1. amorphous InZnO_x (In/Zn = 2/1), In atom (bonded to 5 O at 2.08 to 2.19 Å), defect-free, melt-quenched sample 5: r2SCAN with semicore states (remark: such values missed their lab check, which had only other elements; a learned potential made the glass; the sign means little, as η is near 1) ¹¹⁵In nuclear quadrupole coupling constant (C_Q) 175 MHz
2. amorphous InZnO_x (In/Zn = 5/1), In atom (bonded to 6 O at 2.09 to 2.40 Å), defect-free, melt-quenched sample 5: r2SCAN with semicore states (remark: such values missed their lab check, which had only other elements; a learned potential made the glass) ¹¹⁵In nuclear quadrupole coupling constant (C_Q) -232 MHz
3. amorphous In-Ga oxide (In:Ga = 2:1), In atom (bonded to 5 O; 3.37 Å from the defect) at an O vacancy (charge +2; the missing O was bonded to 2 In and 1 Ga; nearest metals Ga at 2.1 Å, In at 2.3 Å, In at 2.4 Å, In at 3.4 Å and In at 3.6 Å): LAK on r2SCAN geometries (remark: such values missed their lab check, which had only other elements; a learned potential made the glass) ¹¹⁵In nuclear quadrupole coupling constant (C_Q) 269 MHz
4. In₂O₃ with an amorphous structure, In atom (bonded to 6 O; 2.58 Å from the defect) at interstitial H (charge -1; as a hydroxyl; nearest metals In at 2.5 Å, In at 2.6 Å, In at 2.7 Å, In at 2.8 Å and In at 2.9 Å): DFT (r2SCAN) (remark: such values missed their lab check, which had only other elements; a learned potential made the glass; it may ionize in a larger cell; metals trap two of the electrons, and in HSE06 such forms are almost never as stable as charge +1; includes a lasting rearrangement of the glass) ¹¹⁵In nuclear quadrupole coupling constant (C_Q) 286 MHz, η_Q 0.10
5. amorphous 3:1:1 indium-gallium-zinc oxide, In atom (bonded to 5 O; 3.24 Å from the defect) at an O vacancy holding one H (charge +1; as H on metal; the missing O was bonded to 2 In and 1 Ga; nearest metals Ga at 1.8 Å, In at 2.1 Å, In at 2.6 Å, In at 3.2 Å and In at 3.7 Å): LAK on r2SCAN geometries (remark: such values missed their lab check, which had only other elements; a learned potential made the glass) ¹¹⁵In nuclear quadrupole coupling constant (C_Q) -160 MHz